Computed values

formula; space group; system; theory; residual (zero-temperature) resistivity [micro-ohm cm]; concentration-normalised residual resistivity of the defects [μΩ cm per % of sites]
Mo; Im-3m; random substitution of molybdenum by germanium, 3.0 defects per 100 lattice sites, static lattice, directionally averaged; LDA + Kubo-Greenwood on PBEsol geometries; 20.8; 6.9
Ta; Im-3m; random substitution of tantalum by tin, 3.0 defects per 100 lattice sites, static lattice, directionally averaged; LDA + Kubo-Greenwood on PBEsol geometries; 19.7; 6.6
TiSi2; Fddd; random substitution of silicon by zinc, mean over directions with stationary atoms, defect-to-lattice-site ratio 6.2:100, or 9% of the silicon positions; r2SCAN + Kubo-Greenwood on PBEsol geometries; 37.7; 6.1
NiAl; Pm-3m; random substitution of nickel by molybdenum, mean over directions with stationary atoms, defect-to-lattice-site ratio 2.8:100, or 6% of the nickel positions; PBEsol + Kubo-Greenwood; 35.4; 13